DFT results

According to PBE0-D3(BJ)//ωB97X-D3(BJ), the gas-phase dissociative electron attachment e⁻ + TiCl3(NHMe) → TiCl3 + NHMe⁻ (remark: not checked against measurements) has a minimum energy thermochemically required for the reaction at 0 K of 2.87 eV. According to rev-vdW-DF2//r²SCAN+rVV10, the reaction Hf(NO3)4 → HfN4O12* (with its ring open) at a full inhibitor layer of acetic acid (bound by AcOH → C2H3O2* + ½ H2; 6.7 per nm²), less one molecule per cell, on clean (111) facet of Cu (1.48 nm² cell) (remark: not checked against measurements; the inhibitors move aside, over an unknown barrier; the top may be a constrained point on the way into the layer) has a transition-state energy referenced to the reactants at infinite separation of 0.07 eV and a surface reaction barrier starting from the adsorbed state of 0.69 eV. At the dielectric-dependent range-separated hybrid r²SCAN level, substrate-free 1L-MoSi2N4 with one adsorbed O atom (remark: an unsure charge correction; such values missed their lab check) shows a double acceptor level (−1/−2) above Ev of 1.94 eV, a double acceptor level (−1/−2) below Ec of 0.91 eV and a (-1/-2) charge transition level relative to the vacuum level of -4.08 eV. At the DFT-r2SCAN level, Nb interstitial in a-Ta36Si14N50 (relaxed from the largest voids, mean over sites) (remark: a learned potential made the glass) shows a q_Bader(Nb) at the energy minimum of 1.43 e, a Bader atomic volume of Nb in the relaxed resting position of 13.9 Å^3, a μ(Nb) at the equilibrium site of 0.0 Bohr magnetons and a first-neighbour distance of the Nb atom at its local energy minimum of 2.07 Å. According to ωB97M-V//ωB97X-D3(BJ), the gas-phase dissociative electron attachment e⁻ + W(OMe) → W + OCH3⁻ (remark: not checked against measurements; includes a large, rough spin-orbit shift; a ground state's spin is unsure) has a minimum energy thermochemically required for the reaction at 0 K of 2.66 eV. At the rev-vdW-DF2 level, the transition state for diffusion of F into the Si-terminated C54-TiSi2(111) surface (axes a < b < c, the most weakly bound atom of an adsorbed layer of 10.3 F atoms/nm² (7 per cell), with the others left on the surface, between its most stable site on the surface and that up to 2.15 Å deep) (remark: the clean surface is partly reconstructed; the layer reconstructs the surface, and other reconstructions may be lower; a whole plane shifted sideways, so it may depend on the slab's size; the saddle leads to a state with a displaced host atom) shows a lower of the two F vibrational frequencies perpendicular to the path (host atoms fixed) of 202 cm-1 and a vibrational wavenumber of F in the frozen host (upper of two modes normal to the path) of 394 cm-1. At the DFT-PBEsol level, the band of the C-C stretch of CH3 bonded to C (mixed with the rock of CH3 bonded to C; skeletal bend at S bonded to C and three Co; one mode per cell) at the reacting site after the step EtSH → SEt* + H* (EtSH dissociates at a bond to H) on uncovered (0001) face of cobalt (0.8 nm² cell) (remark: not checked against measurements; the product may have lower forms) shows an IR intensity per cell with the field normal to the surface of 0.3 km/mol. At the RPBE//r²SCAN+rVV10 level, the etch reaction 1/2 Ga2O3(s) + 3 Htfac(g) → Ga(tfac)3(g) + 1.5 H2O(g) (tfac = trifluoroacetylacetonate) of bulk Ga2O3 in C2/m (remark: only r2SCAN+rVV10 has a lab check's verdict) shows a ΔE_overall per atom removed of -0.13 eV. According to r²SCAN+rVV10, the reaction P=O + H2O → P(OH)-OH of one molecule with one P=O bond in borophosphosilicate glass with three B and two P to 14 Si (modelled as Si28B6P4O75) (at one 1.45 Å bond picked as typical, with the attacked P bonded to O at 1.45, O at 1.57, O at 1.57 and O at 1.58 Å, and the double bond's O to P at 1.45 Å, the 1st of 2 such, with the molecule beside it, before it reacts) (remark: the glass is a bond-switching model; other bonds change too) has a Bader charge on P at the site of attack of 3.79 e, a double-bond O Bader charge of -1.47 e, a partial charge (Bader) on the molecule's O of -1.38 e and a Bader charge of the transferred hydrogen of 0.69 e. According to r²SCAN molecular dynamics, the recoil ejection of SiCl3 from the surface of initially clean asymmetric-dimer Si(100)-p(2×2) with Cl added to a coverage of 8.5 × 10¹⁴ atoms/cm² (kick along the outward normal to the group SiCl3 as a whole, which has 1 Si-Si bond to the surface and whose Si lies 1.35 Å below the highest atom, 1.18 nm² cell at 0 K) (remark: this method missed its lab check on differences between elements' cohesive energies; may be off, as the trajectory didn't conserve energy well; the threshold for a recoil of one of its atoms alone could be quite different) has a threshold energy for recoil ejection of 3.29 eV and an Eth(recoil)/E_removal(frozen atoms) of 1.26. At the DFT-r2SCAN level, Ga-doped 3C-SiC (F-43m, 4.5×10²⁰ cm⁻³, 0.926% of Si sites substituted) (periodic array of neutral dopants, at the undoped r2SCAN lattice, no spin-orbit coupling) (remark: not checked against measurements) shows a shift of the valence band maximum on doping, referenced to the host atomic cores of 0.070 eV, a fraction of spectral weight preserved at the valence band edge of 84 %, a gallium character of the valence band edge of 3.1 %, a doping-induced conduction band edge shift (aligned at the host cores) of 0.032 eV, a spectral weight retained by the conduction band edge of 99 % and a Ga share of the CB edge of 0.5 %. At the DD-PBE0 on HSE06 geometries level, interstitial O complexed with interstitial O in 4H-SiC (4H polytype, charge +1, spin 1/2, about Cs symmetry, nucleus: C with 1 O at 1.39 Å and 2 Si at 1.81 Å, with the most spin) (remark: this charge is never the stable one) shows an A_iso(¹³C) of 95.2 MHz, an anisotropic ¹³C HFC A_aniso (A∥ = A_iso + 2A_aniso) of 73.3 MHz and a spin density integrated over the atom's Voronoi cell of 0.692 electrons. According to ωB97X-D3(BJ), gaseous W(CO)4(NH3)⁻ (doublet, anion of: amminetetracarbonyltungsten) has a zero-point energy correction of 1.904 eV. According to transition-state theory on optB88-vdW//r²SCAN+rVV10, the reaction [CHO2]* + Hf(NMe2)4 → NMe2* + [CHO2]Hf(NMe2)3* (Hf(NMe2)4 = tetrakis(dimethylamido)hafnium) at a full inhibitor layer of HCOOH (bound by HCOOH → CHO2* + ½ H2; 7.4 per nm²) on clean (110) facet of W (1.48 nm² cell, gas at 10 Pa) (remark: not checked against measurements; from a constrained structure, not a true saddle; the final products' energy is unknown; with estimated vibrations) has a common logarithm of the net per-site reaction rate in s⁻¹ at 150 °C, competition from other reactions ignored of -53.2, a common logarithm of the net per-site reaction rate in s⁻¹ at 250 °C, competition from other reactions ignored of -44.3 and a common logarithm of the net per-site reaction rate in s⁻¹ at 350 °C, competition from other reactions ignored of -38.3. At the transition-state theory on rev-vdW-DF2//r²SCAN+rVV10 level, the reaction InCp → C5H4In* + H* (by C-H scission, on the surface's metal atoms; InCp = (cyclopentadienyl)indium) on clean TiN(100) surface (1.16 nm² cell, gas at 10 Pa) (remark: this method missed its lab check on sticking probabilities; assumes that the H is carried off; its electronic state is in doubt; with estimated vibrations) shows a common logarithm of the net per-site reaction rate in s⁻¹ at 150 °C, competition from other reactions ignored of -11.4, a common logarithm of the net per-site reaction rate in s⁻¹ at 250 °C, competition from other reactions ignored of -9.2, a common logarithm of the net per-site reaction rate in s⁻¹ at 350 °C, competition from other reactions ignored of -7.6 and a common logarithm of the net per-site reaction rate in s⁻¹ at 450 °C, competition from other reactions ignored of -6.5. According to r²SCAN+rVV10, bis(ethylcyclopentadienyl)ruthenium adsorbed on a full inhibitor layer of butanoic acid (bound by nPrCOOH + OH* → C4H7O2* + H2O; 0.7 per nm²) on model SiOCH: methylated a-SiO2, 2.8 Si-CH3 nm⁻², 1.4 OH nm⁻² (1.45 nm² cell) (remark: not checked against measurements; one patch of a glass that a learned potential made; the slab may have a lower form) has a molecular ΔE_ads (negative for binding) of -0.69 eV.